Simulation summary

With GGA-PBEsol, we obtain for Y3InN2 [P63/mmc] (at 12 GPa) a density of states within about 0.4 eV of the Fermi level of 0.418 states/eV per atom.